First-principles data

Experimentally, BiTeI (P3m1) has an electronic permittivity of 19 (in the basal plane). According to GGA-PBEsol, bismuth telluroiodide (space group P3m1, trigonal) has a change of the gap with temperature near 300 K at a fixed lattice of -0.208 meV/K, an electronic permittivity in PBEsol of 12.4, a static permittivity in PBEsol of 26.4 and a mean energy of the polar phonons in PBEsol of 13 meV.

According to GGA-PBEsol, vacancy-ordered double perovskite cesium tellurium chloride has a change of the gap with temperature near 300 K at a fixed lattice of -1.381 meV/K, an electronic permittivity in PBEsol of 3.4, a static permittivity in PBEsol of 7.3 and a mean energy of the polar phonons in PBEsol of 18 meV.